With r2SCAN+rVV10 with HSE06 band edges, we obtain for the tetragonal AgIn5Se8(001)/tetragonal Ba3In2O6(001) heterojunction a valence offset (film less substrate) of -0.266 eV and a conduction offset (film less substrate) of -1.20 eV.

Calculations on the hexagonal BeO(10-10)/cubic RbF(100) heterojunction with r2SCAN+rVV10 with HSE06 band edges yield a valence offset (film less substrate) of 1.23 eV and a conduction offset (film less substrate) of 3.08 eV.

Calculations on the tetragonal AgAuF4(100)/cubic SrN2O6(100) heterojunction, fit 2 with r2SCAN+rVV10 with HSE06 band edges yield a valence offset (film less substrate) of 1.24 eV and a conduction offset (film less substrate) of -2.24 eV.

With r2SCAN+rVV10 with HSE06 band edges, we obtain for the orthorhombic Sr2Ta2O7(010)/tetragonal Ba2SnO4(001) heterojunction, fit 2 a valence offset (film less substrate) of -1.63 eV and a conduction offset (film less substrate) of -1.69 eV.

Calculations on the trigonal PtS2(0001)/tetragonal ZrGeO4(112) heterojunction with r2SCAN+rVV10 with HSE06 band edges yield a valence offset (film less substrate) of 2.79 eV and a conduction offset (film less substrate) of -1.83 eV.

With r2SCAN+rVV10 with HSE06 band edges, we obtain for the rhombohedral RbHoO2(10-14)/orthorhombic SrGd2O4(101) heterojunction, fit 2 (remark: 4f levels left out) a valence offset (film less substrate) of 0.0285 eV and a conduction offset (film less substrate) of 0.00462 eV.

Calculations on F-43m InSb(100) on C2/m Al2O3(100) with r2SCAN+rVV10 with HSE06 band edges yield a valence offset (film less substrate) of 4.22 eV and a conduction offset (film less substrate) of -2.33 eV.

Calculations on the hexagonal AlN(10-10)/trigonal La2O3(0001) heterojunction, fit 2 with r2SCAN+rVV10 with HSE06 band edges yield a valence offset (film less substrate) of 0.596 eV and a conduction offset (film less substrate) of 0.966 eV.

With r2SCAN+rVV10 with HSE06 band edges, we obtain for the cubic LiF(100)/cubic RbCl(100) heterojunction a valence offset (film less substrate) of -2.65 eV and a conduction offset (film less substrate) of 2.91 eV.

Calculations on the cubic NaH(100)/monoclinic BiVO4(010) heterojunction with r2SCAN+rVV10 with HSE06 band edges yield a valence offset (film less substrate) of 1.51 eV and a conduction offset (film less substrate) of 3.27 eV.

Calculations on the tetragonal BaTe2(112)/SiO2(100) [P4_12_12] heterojunction with r2SCAN+rVV10 with HSE06 band edges yield a valence offset (film less substrate) of 3.98 eV and a conduction offset (film less substrate) of -2.50 eV.

With r2SCAN+rVV10 with HSE06 band edges, we obtain for the TiO2(100) [P4_2/mnm]/orthorhombic Si2CN4(100) heterojunction a valence offset (film less substrate) of -1.04 eV and a conduction offset (film less substrate) of -3.43 eV.